Simulation summary

formula  space group  experimental value  theory  result
CuGa2AsSe2  Cmc2_1, no. 36  -  r²SCAN shifted to the HSE06 gap  refractive index along the a axis at 589 nm 3.52; refractive index at 589 nm for light polarized along b 3.73; real part of the refractive index for E ∥ c at 589 nm 3.56
CdSiTeO6  P-31c, no. 163  -  r²SCAN shifted to the HSE06 gap  index of refraction at 589 nm for light polarized perpendicular to the c-axis 1.92; real part of the refractive index for E ∥ c at 589 nm 1.84
Ruddlesden–Popper Cs2SnI4  -  -  r²SCAN+rVV10 shifted to the HSE06 gap  index of refraction at 589 nm for light polarized perpendicular to the c-axis 2.54; real part of the refractive index for E ∥ c at 589 nm 2.21
TlCrGeS3  P2_1/m, no. 11  -  r²SCAN shifted to the HSE06 gap  refractive index at 589 nm at 6° to the c axis 3.37; refractive index at 589 nm for light polarized along b 3.81; refractive index at 589 nm for light polarized almost perpendicular to the bc plane 3.84
Li5NbO5  C2/c, no. 15  -  r²SCAN shifted to the HSE06 gap  refractive index at 589 nm for light polarized along b 1.81; refractive index along the a axis at 589 nm 1.85; index of refraction at 589 nm for light polarized perpendicular to the ab-plane 1.86
RbTl2Al3F12  R-3m, no. 166  -  r²SCAN shifted to the HSE06 gap  index of refraction at 589 nm for light polarized perpendicular to the c-axis 1.57; real part of the refractive index for E ∥ c at 589 nm 1.56
C12H10CdCl2N2O6  P2_1/c, no. 14  -  r²SCAN+rVV10 shifted to the HSE06 gap  refractive index at 589 nm for light polarized at 51° to a 1.66; refractive index at 589 nm for light polarized along b 1.72; refractive index at 589 nm at 36° to the c axis 1.89
RaRuF6  R-3m  -  r²SCAN shifted to the HSE06 gap  index of refraction at 589 nm for light polarized perpendicular to the c-axis 1.67; real part of the refractive index for E ∥ c at 589 nm 1.69
Ce6MnSi2S14  P3, no. 143  -  r²SCAN shifted to the HSE06 gap  index of refraction at 589 nm for light polarized perpendicular to the c-axis 2.54; real part of the refractive index for E ∥ c at 589 nm 2.56
K2InTiI6  P1  -  r²SCAN+U+rVV10 shifted to the HSE06 gap  refractive index at 589 nm for light polarized at 41° to a 1.90; refractive index at 589 nm at 36° to the c axis 2.20; RI at 589 nm (vibration direction 40° from b) 2.27
MnInPuCl6  P-31c, no. 163  -  r²SCAN+U+rVV10 shifted to the HSE06 gap  index of refraction at 589 nm for light polarized perpendicular to the c-axis 1.83; real part of the refractive index for E ∥ c at 589 nm 1.80
Na2Tl3I3Br2  I4/mmm, no. 139  -  r²SCAN+rVV10 shifted to the HSE06 gap  index of refraction at 589 nm for light polarized perpendicular to the c-axis 2.25; real part of the refractive index for E ∥ c at 589 nm 2.15
RaPu(PO4)2  C2/c, no. 15  -  r²SCAN shifted to the HSE06 gap  refractive index at 589 nm for light polarized almost perpendicular to the bc plane 1.83; refractive index at 589 nm for light polarized along b 1.89; refractive index at 589 nm at 5° to the c axis 1.89
Ba2CeNbO6  C2/m  -  r²SCAN+U shifted to the HSE06 gap  refractive index at 589 nm for light polarized along b 2.07; refractive index at 589 nm for light polarized at 10° to a 2.08; refractive index (589 nm, nearly ⊥ ab plane) 2.10
PbS  Pnma, no. 62  PbS (Fm-3m): refractive index 4.2; PbS (galena, Fm-3m): refractive index 4.3 (at 589 nm)  r²SCAN+rVV10 shifted to the HSE06 gap  refractive index along the a axis at 589 nm 3.85; refractive index at 589 nm for light polarized along b 4.47; real part of the refractive index for E ∥ c at 589 nm 4.37
C11H9Cl2N3O5  P-1, no. 2  -  r²SCAN+rVV10 shifted to the HSE06 gap  refractive index at 589 nm for light polarized at 44° to a 1.55; refractive index at 589 nm at 24° to the c axis 1.91; principal refractive index at 589 nm approximately along b* 2.04